DFT results

We ran rVV10 on a substitutional In impurity at the Si site (InSi) in monoclinic SiS2 (silicon(IV) sulfide) [P21/c, No. 14] (25% In) and found that its net spin moment of the cell is 1 μB and its largest spin moment on one atom is 0.195 μB.
We ran RS-DDH on a substitutional Sb impurity at the S site (SbS) (next to 3 Cd and 1 Hg) in trigonal HgCd5S2Se4 [P3, No. 143] (16.7% Sb) and found that its net spin moment of the cell is 1 μB and its largest spin moment on one atom is 0.327 μB.
We ran r2SCAN on a neutral Mg vacancy (site 2 of 2) in Mg2Sc3GaO8 [Cm] (28-atom cell) and found that its net spin moment of the cell is 2 μB and its largest spin moment on one atom is 0.631 μB.
We ran r²SCAN+D3(BJ)-ATM on C substituting for O (site 1 of 2) in MgTa2O6 [P42/mnm] (1 in 24) and found that its net spin moment of the cell is 2 μB and its largest spin moment on one atom is 1.076 μB.
We ran TASK on a substitutional Ca impurity at the Cu site (CaCu) (site 1 of 5) in triclinic WCu2O4 [P-1, No. 2] (1 in 8) and found that its net spin moment of the cell is 0.998 μB and its largest spin moment on one atom is 0.605 μB.
When a substitutional Nb impurity at the U site (NbU) in cubic U3BaK4O12 [Im-3m, No. 229] (1 in 6) is calculated with PBEsol (remark: doubtful), the net spin moment of the cell is 1 μB.
When a substitutional Fe impurity at the Ag site (FeAg) in orthorhombic AgCNS (1 in 8) is calculated with GAM, the net spin moment of the cell is 3 μB and the largest spin moment on one atom is 2.781 μB.
When a substitutional Mg impurity at the Cu site (MgCu) in orthorhombic ZrMnCu2S4 [Fmm2, No. 42] (1 in 8) is calculated with r2SCAN, the net spin moment of the cell is 1.001 μB and the largest spin moment on one atom is 4.191 μB.
When a substitutional Gd impurity at the Ti site (GdTi) in ramsdellite titanium(IV) oxide [Pnma, No. 62] (1 in 8) is calculated with PBEsol+SOC, the net spin moment of the cell is 5.991 μB, the largest spin moment on one atom is 6.533 μB and the largest orbital moment on one atom, in size is 0.013 μB.
When a substitutional Sn impurity at the Nb site (SnNb) in monoclinic NbLaBa2O6 [C2/m, No. 12] (16.7% Sn) is calculated with r2SCAN, the net spin moment of the cell is 1 μB and the largest spin moment on one atom is 0.081 μB.
We ran r2SCAN on a substitutional Bi impurity at the Ti site (BiTi) in ilmenite-type nickel titanium oxide (25% Bi) (remark: not the ground state) and found that its net spin moment of the cell is 7 μB and its largest spin moment on one atom is 1.634 μB.
We ran optPBE-vdW on a neutral Al-site vacancy (VAl) in monoclinic AlGaBN3 [Cc, No. 9] (36-atom cell) (remark: doubtful: the moment doesn't fit the electron count, so bands are partly filled on this k-mesh) and found that its net spin moment of the cell is 1.953 μB and its largest spin moment on one atom is 0.433 μB.
We ran PBEsol+D3 on a substitutional Se impurity at the Sb site (SeSb) (site 3 of 4) in rhombohedral Al4CdSb4S [R3m, No. 160] (1 in 16) (remark: doubtful: the moment doesn't fit the electron count, so bands are partly filled on this k-mesh) and found that its net spin moment of the cell is 0.554 μB and its largest spin moment on one atom is 0.070 μB.
When Se substituting for Br (site 1 of 3) in NaGaBr4 [Pnma] (1 in 16) is calculated with LDA, the net spin moment of the cell is 1 μB and the largest spin moment on one atom is 0.371 μB.
We ran PBEsol on a substitutional Ni impurity at the Ag site (NiAg) in rhombohedral Ag3Na2KP2 [R-3m, No. 166] (1 in 12) (remark: doubtful: the moment doesn't fit the electron count, so bands are partly filled on this k-mesh) and found that its net spin moment of the cell is 0.707 μB and its largest spin moment on one atom is 0.423 μB.
We ran r2SCAN on a neutral vanadium antisite on the Ti site in monoclinic V2TiBaO8 [C2/m, No. 12] (48-atom cell) and found that its net spin moment of the cell is 1 μB and its largest spin moment on one atom is 0.799 μB.